First-principles data

| compound | symmetry | case | functional | remark | result |
|---|---|---|---|---|---|
| hydroxylated m-ZrO$_{2}$($\bar{1}$11) with 4.5 bridging OH/nm² | - | reaction O-[C5H13O2Si]* + Ru(EtCp)2 → O-Ru(EtCp)* + [C5H13O2Si]EtCp* (Ru(EtCp)2 = bis(ethylcyclopentadienyl)ruthenium) at a full inhibitor layer of trimethoxy(propyl)silane (bound by Si(nPr)(OMe)3 + H* → SiC5H13O2* + CH4O; 2.3 per nm²), less one molecule per cell,, 1.33 nm² periodic slab, gas held at 10 Pa | transition-state theory on optB88-vdW//r2SCAN+rVV10 | not checked against measurements; the product can fall back, so it assumes a further step that takes 1 s; with estimated vibrations | log10 of the net turnover frequency in s⁻¹ at 150 °C, neglecting competing reactions -42.9; log10 of the net turnover frequency in s⁻¹ at 250 °C, neglecting competing reactions -36.1; log10 of the net turnover frequency in s⁻¹ at 350 °C, neglecting competing reactions -32.7 |
| P substitution for Si at the (114)[1$\bar{1}$0] symmetric tilt GB in C11b-type WSi$_{2}$ | - | Γ = 1/0.82 atoms/nm² | RPBE | not checked against measurements | lowest segregation energy, referenced to a substitutional site in bulk WSi$_{2}$ (negative values favour segregation) -0.58 eV |
| β-silicon nitride | - | P on the N site, 3-fold Si-coordinated N site, mean distance 1.74 Å, total magnetic moment 1 μB for q = -1 and 0 μB for q = -2, metastable configuration for q = -2 | DD-r2SCAN | one charge is never the lowest (negative U) | trap level E$_{t}$ − E$_{v}$ (-/2-) 5.87 eV; trap depth E$_{c}$ − E$_{t}$ (-/2-) 1.08 eV |
| Al3Sc | Pm-3m | free-standing 1.18 nm thick (111) film, 5 atomic layers, with 3.5 H atoms/nm² adsorbed in an ordered layer on the top face, 300 K, current along [10-1] | PBEsol on rescaled r2SCAN geometries | not checked against measurements | ballistic conductance per unit width G/W 5.05 G₀/nm; Sharvin conductance per unit area 0.333 ×10¹⁵ S/m²; Sharvin conductance per unit area relative to the bulk value 0.577; conductivity normalised by its bulk value at the same constant τ 0.303; ballistic conductance ratio G/G$_{clean}$ (same crystallographic direction) 0.952 |